RbNa2P (rubidium sodium phosphide) [R3m, No. 160]
functional: r2SCAN meta-GGA
calculated bandgap: 0.30 eV

Ca2Sn4BiSb3 (calcium tin bismuth antimonide) [Pm, No. 6], at 4 GPa
functional: MGGAC
remark: doubtful
mean density of states in a window of roughly ±0.2 eV centred on EF: 0.342 states/eV per atom

AgGaGeSe4 [I-4]
functional: DFT (PBEsol)
bulk modulus K: 36 GPa

LiCaBN2 [I-4m2, No. 119]
functional: HSE06 hybrid DFT
average electron effective mass: 0.54 m₀

Zn2SnSiO6 [R3]
functional: GW (G₀W₀@PBE)
calculated bandgap: 3.96 eV

ordered Ga0.5Al0.5Se [I4/mcm, No. 140]
functional: MN12-SX
calculated lowest direct bandgap: 1.289 eV

B2 PdCu [Pm-3m, No. 221]
functional: AM05
bulk modulus K: 189 GPa

Ca6Mg2CN [P4/mmm, No. 123], at 0.5 GPa
functional: HSE06 hybrid DFT
mean density of states in a window of roughly ±0.2 eV centred on EF: 0.660 states/eV per atom

Ba2ScSnO6 (barium scandium tin oxide) [P4/mmm, No. 123], P4/mmm order with 33% unlike pairs
functional: TM
mean density of states in a window of roughly ±0.4 eV centred on EF: 0.717 states/eV per atom

W-Mo-Ir-Co compound WMoIr2Co4 [Amm2, No. 38], -1% biaxial strain in the (001) plane
functional: r2SCAN meta-GGA
net magnetic moment μ: 0.40 μB/atom

C6H6IP [P21/m]
functional: HSE06+D3
shortest P–neighbor distance in the first coordination shell: 1.717 Å
longest P bond length in the first coordination shell: 1.722 Å

CaAg2Ge2 (calcium silver germanide) [I4/mmm, No. 139]
functional: SCAN
mean density of states in a window of roughly ±0.2 eV centred on EF: 0.289 states/eV per atom